Computed values

| Formula | Symmetry | System | Method | Remark | Total magnetic moment per atom [Bohr magnetons per atom] |
|---|---|---|---|---|---|
| monoclinic NpSeO₅ | P2₁/m, monoclinic | - | HSE06+D3(BJ) | - | 0.14 |
| orthorhombic MnTlCl₃ | Pnma, orthorhombic | (010) surface, 7.5 Å film | HSE06 | - | 1.00 |
| Fe2PtB2 | P4/mbm | - | PBEsol | - | 0.77 |
| MnNi3Sn8 | P422 | - | r2SCAN | - | 0.29 |
| monoclinic CrNa₂F₄ | P2₁/c, monoclinic | (010) surface, 4.7 Å film | vdW-DF-C09 | - | 0.57 |
| orthorhombic FeMnGe | Pnma, orthorhombic | (100) surface, 12.8 Å film | PBEsol | - | 1.67 |
| tetragonal FeScGe | I4/mmm, tetragonal | (001) surface, 12.5 Å film | PBEsol | doubtful | 0.06 |
| rhombohedral RuRbF₆ | R3̄m, rhombohedral | (112̄0) surface, 3.9 Å film | r2SCAN | - | 0.38 |
| monoclinic PtCo₂ | C2/m, monoclinic | - | HSEsol | - | 1.53 |
| MnFe3Co2 | Cmmm | - | HSEsol | - | 2.60 |
| monoclinic Cu₅Co₃ | P2/m, monoclinic | - | PBEsol | - | 0.58 |
| tetragonal CuCa₃N₂S | P4/mmm, tetragonal | - | PBEsol | - | 0.04 |